The etch step *Mo + *OH + HF(g) → *Mo-F + H2O(g) (HF turning OH into H2O; once the site has reacted with 1 HF) on Mo(110), with half a layer of O in threefold hollows (2×1) (1.12 nm² cell) was studied in rev-vdW-DF2//r2SCAN+rVV10 (remark: not checked against measurements), where its adsorption energy before reaction (negative if bound) equals -0.54 eV, its energy of the separated products relative to the separated reactants equals 0.46 eV, its ΔE (separated reactants → separated products, best site) equals 0.12 eV and its reaction energy from the separated reactants to the adsorbed products, before desorption equals -0.22 eV.

a single tungsten adatom on the chlorine-terminated (111) surface of silicon (one chlorine atom per top-layer atom) was studied in r2SCAN+rVV10 (remark: this method missed its lab check on barriers; may depend on the cell and k-mesh; assumes that the spin changes freely along the path), where its activation energy for adatom hopping along the easiest direction equals 1.987 eV.

Within r2SCAN+rVV10, Cr(CO)6 adsorbed on bare cubic TaN(100), distorted (coverage 0.65 per nm², reacted: 4 of its O on 1 Ta, 3 of its C on 1 Ta, its Cr on 1 Ta, rearranged, and in the adsorbate 1 C-C bond formed, and in the surface 1 Ta-N bond formed) (remark: this method missed its lab check; the thin slab distorts; the surface is metastable, as it has a lower form; other products may be lower) is found to have a reactive adsorption energy relative to the gas-phase molecule (negative = exothermic) of -3.78 eV.

Within PBE0-D3(BJ)//ωB97X-D3(BJ), the dissociative attachment process e + InF2Br → F + InFBr⁻ in the gas phase (remark: not checked against measurements) is found to have a thermodynamic threshold (T = 0 K) of 1.09 eV.

Within scalar-relativistic Hartree-Fock, a neutral F atom interacting with a neutral La atom in vacuum (lowest electronic state found, relative to the separated-atom limit) (remark: not checked against measurements; the basis may hold a barely bound electron too tightly) is found to have an interaction energy ΔE_int at 0.35 Å of 2555.5 eV.

the aqueous reaction H2O2 + SiF3(SiH2OH) → H2O + SiF3(OSiH2OH) (undissociated molecules at 1 mol/L in pure water, no explicit solvent) was studied in ωB97M-V/SMD//B3LYP-D4 (remark: checked against only a few measurements), where its Gibbs free energy of reaction at 25 °C equals -571.3 kJ/mol and its electronic reaction energy equals -588.7 kJ/mol.

Within BEEF-vdW on rev-vdW-DF2 geometries, an ordered monolayer of the phosphonic acid C6H7O3P (R-PO(OH)2 → RPO3H* + ½ H2, R = phenyl) on pristine (110) facet of W (4.72 molecules/nm², 2 per cell) (remark: this kind of calculation missed its lab check; such changes were mostly too negative) is found to have a work function difference (coated minus uncoated) of -3.00 eV.

The reaction Ru(CO)3(dmbd·H)* + H2 → RuH(CO)3* + dmbd·H2 on methylated amorphous SiO2 (a model of SiOCH), with 2.8 Si-CH3 and 1.4 OH per nm², carrying the product of O-H* + Ru(dmbd)(CO)3 → O-Ru(CO)3(dmbd·H)* (A = 1.45 nm², P = 10 Pa) was studied in transition-state theory on HSE06-D3(BJ)//r2SCAN+rVV10 (remark: not checked against measurements; one patch of a glass that a learned potential made; the slab may have a lower form), where its Arrhenius desorption energy E_des of the gaseous product, T = 250 °C equals 0.66 eV and its log10 of the desorption rate constant of the gaseous product in s⁻¹ at 250 °C equals 10.9.

Within transition-state theory on r2SCAN+rVV10, the etch step *CoCl2 + *Cl → CoCl3(g) (the Co is an adatom, and takes Cl from the terrace) on Co(0001) at a terrace loading of 7.1 Cl/nm² (A = 0.84 nm² per surface cell) (remark: not checked against measurements; the products lie above the transition state) is found to have a log10 of the first-order rate constant for the step from the initial state, in s⁻¹, at 25 °C of 11.7, a log10 of the first-order rate constant for the step from the initial state, in s⁻¹, at 250 °C of 12.0 and a log10 of the first-order rate constant for the step from the initial state, in s⁻¹, at 600 °C of 12.2.

Within r2SCAN meta-GGA, Au_i in amorphous TiSi (relaxation started from the biggest holes in the network, averaged over sites) (remark: this method missed its lab check; a learned potential made the glass; single hops understate the barrier to diffusion) is found to have a smallest single-jump activation barrier of 0.99 eV and a dissolution energy at the saddle point of the lowest-barrier hop, relative to bulk Au of 1.49 eV.

Within HSE06 on r2SCAN geometries, slip by 1/3[2-1-10] on (0001) in SiC (space group P63mc) (4H polytype, in the shuffle set, with 10×10²⁰ free holes per cm³) (remark: not checked against measurements) is found to have a γus (normal relaxation only) of 4255 mJ/m².

Within PBEsol ΔSCF on r2SCAN geometries, a F interstitial defect in zinc blende Si0.5Ge0.5 (space group F-43m, no. 216) (an ordered alloy, charge -1, atom: Si with 1 F at 1.85 Å and 4 Ge at 2.41 to 2.52 Å, 1.8 Å from the defect) (remark: such values missed their lab check; one k-point can split like atoms by about 0.3 eV; the frozen core may make Si's shifts 10 to 20% too large) is found to have a Si 2p XPS chemical shift relative to the defect-free host of 0.03 eV.

Within r2SCAN on r2SCAN+rVV10 geometries, a Mg atom (bonded to 3 C, and to 3 O of the surface) of intact adsorbed MgCp2 on bare (0001) surface of α-Al2O3 (coverage = 0.73/nm2) (remark: partly dissociated, with a bond stretched by over 18%) is found to have a Bader charge on Mg in the ground state of 1.67 e, a final-state Bader charge of Mg, including the core-hole charge of 2.10 e and a Bader electrons gained by the adsorbate upon core-hole creation (overestimates the charge transfer) of 0.19.

the gas-phase dissociative electron attachment e⁻ + B(SMe)3 → B(SMe)2 + SMe⁻ was studied in B2GP-PLYP-D3(BJ)//ωB97X-D3(BJ) (remark: not checked against measurements), where its thermodynamic threshold (T = 0 K) equals 2.46 eV.

the gas-phase dissociative electron attachment e⁻ + AlMeEt → AlMe + C2H5⁻ was studied in ωB97M-V//ωB97X-D3(BJ) (remark: not checked against measurements), where its thermodynamic threshold (T = 0 K) equals 1.76 eV.

a neutral W atom interacting with a neutral Os atom in vacuum (classical trajectories on the repulsive branch of the lowest potential curve found, at the stated c.m. energy) was studied in scalar-relativistic r2SCAN (remark: not checked against measurements), where its momentum-transfer cross section at 100 eV equals 5.02 Å², its momentum-transfer cross section at 300 eV equals 3.49 Å², its momentum-transfer cross section at 1000 eV equals 2.15 Å² and its momentum-transfer cross section at 3000 eV equals 1.28 Å².

a perovskite-type SrTiO3/LaAlO3 superlattice with (001) interfaces (alternating 2 and 2 cation layers, zero stress, space group P4bm, pseudocubic axes with a ≤ b) was studied in r2SCAN+rVV10 (remark: not checked against measurements; omits the quantum motion that keeps real SrTiO3 non-polar), where its polar displacement parallel to a averaged over titanium sites equals 0.000 Å, its mean polar displacement Δ_Ti along b equals 0.000 Å, its mean Ti polar displacement ⟨uc⟩ equals 0.089 Å and its ionic contribution to the polarization based on formal charges equals 4.4 μC cm⁻².

a neutral Fe atom interacting with a neutral Te atom in vacuum (lowest electronic state found, relative to the separated-atom limit) was studied in scalar-relativistic ωB97M-V (remark: not checked against measurements), where its interaction energy ΔE_int at 0.3 Å equals 8463.0 eV, its interaction energy ΔE_int at 0.35 Å equals 5719.4 eV, its interaction energy ΔE_int at 0.4 Å equals 4002.1 eV, its interaction energy ΔE_int at 0.45 Å equals 2889.1 eV, its interaction energy ΔE_int at 0.5 Å equals 2082.6 eV and its interaction energy ΔE_int at 0.6 Å equals 1113.5 eV.

Within r2SCAN+rVV10, t-Hf0.5Zr0.5O2:La (P42/nmc) with 6.25% La on the cation sublattice and 1.56% charge-compensating V_O on the O sublattice (coherent with the (001) plane of the polar phase at -2% biaxial strain, in its own most stable orientation, one SQS supercell (Hf15Zr15La2O63)) is found to have a mass density of 8.352 g cm⁻³ and an effective polar phonon frequency of 203 cm^-1.

Within r2SCAN with HSE06 band edges, C at the B position in monoclinic Al7BN8 (space group Cm, no. 8) (ordered alloy) (remark: such peaks were too low in GaN; this method missed its lab check on levels) is found to have an Eem (radiative h⁺ capture, initial charge 0) of 2.28 eV.

An O atom (bonded to 3 In and 1 Ga; 2.85 Å from the defect) at an O vacancy (charge 0; the missing O was bonded to 2 In, 1 Ga and 1 Zn; nearest metals Zn at 1.5 Å, In at 1.9 Å, Ga at 2.1 Å, In at 3.0 Å and Ga at 3.6 Å) in InGaZnO4 (amorphous, quench rate = 3 K/ps) was studied in r2SCAN meta-GGA (remark: such values missed their lab check; a learned potential made the glass; includes a lasting rearrangement of the glass), where its NQCC C_Q for ¹⁷O equals 2.23 MHz and its asymmetry parameter η of the electric field gradient tensor equals 0.38.

The removal of one surface atom as InCl(g) on initially bare InP(110), after adsorbing 2.0 HCl per nm² (1.47 nm² cell) was studied in r2SCAN+rVV10 (remark: not checked against measurements; an upper bound), where its lowest removal energy found among the sites, with any ligands supplied by the surface equals 3.11 eV.

the gas-phase reaction GeCl3Br → GeCl2Br + Cl was studied in a collision-limit estimate on ωB97M(2)//PBE0-D3(BJ) (remark: not checked against measurements), where its log10 of an upper bound on the high-pressure rate constant in s⁻¹ at 200 °C equals -23.1, its log10 of an upper bound on the high-pressure rate constant in s⁻¹ at 300 °C equals -16.0 and its log10 of an upper bound on the high-pressure rate constant in s⁻¹ at 400 °C equals -11.0.

the bare nickel (111) facet (A = 0.62 nm² per surface cell) was studied in RPBE//r2SCAN+rVV10, where its electronic work function equals 4.92 eV.

Within harmonic transition-state theory on optB88-vdW//rev-vdW-DF2, the reaction Ru(dmbd)* + O* → Ru(CH3C(CH)C(CH2)CH3)* + OH* on Ru(0001) (dmbd: 2,3-dimethylbutadiene) (remark: the same calculation in rev-vdW-DF2 missed its lab check on barriers) is found to have a log₁₀(k1/s⁻¹), forward step, per site with θ = 1 for each adsorbed reactant, T = 200 °C of -4.2, a log₁₀(k1/s⁻¹), forward step, per site with θ = 1 for each adsorbed reactant, T = 300 °C of -1.2, a log₁₀(k1/s⁻¹), forward step, per site with θ = 1 for each adsorbed reactant, T = 400 °C of 0.9 and a log10(k_rev/s⁻¹) at 300 °C, per site at unit coverages of 4.5.

Within r2SCAN+rVV10 with PBEsol's Born charges and ε∞, rutile TiO2 with 1 Gd for Ti and 1 F for O in 8 formula units (lowest arrangement found, stress-free, space group P1, the ideal rutile cell's axes a ≤ b, single domain at 0 K and fixed strain) (remark: this method missed its lab check; the cell is polar, so this may be a frozen ferroelectric's response; undoped rutile TiO2 comes out much too soft) is found to have a lowest principal static dielectric constant of 30.8, a middle eigenvalue of the static dielectric tensor of 65.1 and a largest principal component of the total (electronic + ionic) static dielectric tensor of 93.0.

a slab model of the orthorhombic Pca21 HfO2 (111) surface (free-standing, 5 cation layers) (c-axis polarization, 3 HCl added to each side of the slab, in-plane cell area 45 Å²) was studied in r2SCAN+rVV10 (remark: not checked against measurements; includes the effect of the field from its faces' net charge), where its slab energy in excess of the bulk crystal and free HCl at 0 K, divided by the total area of both surfaces equals 0.136 J/m², its energy with respect to the bulk monoclinic (P21/c) phase and isolated HCl at 0 K equals 82.8 meV per cation and its [E(slab + n HCl) − E(bare slab) − n E(HCl)]/n equals -1.521 eV.

the gas-phase reaction Cu(hfac)2 + HF → CuF(hfac) + Hhfac (hfac: hexafluoroacetylacetonato) was studied in PBE0-D3(BJ) (remark: not checked against measurements), where its enthalpy change of the reaction at 298 K equals 97.4 kJ/mol and its reaction entropy at 298 K and 1 bar equals 72 J/(mol K).

a PtS2 monolayer on a polar CuInP2S6 monolayer (√3×√3 supercell stacked on 1×1 with a 30° rotation, lattice mismatch taken up by the polar layer, whose dipole points towards the PtS2 on its side with Cu) was studied in HSE06 on r2SCAN+rVV10 geometries (remark: not checked against measurements), where its calculated band gap equals 2.25 eV.

Within PBEsol on r2SCAN geometries, the antiphase boundary on (110) in InAs (space group F-43m) (after sliding sideways from the ideal structure, with 10×10²⁰ free holes per cm³) (remark: not checked against measurements) is found to have a fault energy per unit area of 284 mJ/m².

Within DD-PBE0, amorphous indium gallium oxide (3:1 In:Ga) with one O replaced by F (O site with d(O–Ga) = 1.97 Å and d(O–In) = 2.12, 2.19, 2.32 Å in the defect-free cell) (remark: a learned potential made the glass; not checked against measurements; one site in one model) is found to have a (−/+) transition level below the conduction band of -0.90 eV.

Within CCSD(T)//ωB97X-D3(BJ), gaseous InMeCl2 (name: dichloro(methyl)indium) (remark: not checked against measurements) is found to have an IP_vert of 10.83 eV, an adiabatic ionization energy (AIE) of 9.95 eV, a vertical electron affinity (VEA) of 0.32 eV, an electron affinity (adiabatic) of 1.60 eV and a vertical detachment energy (VDE) of the anion of 2.62 eV.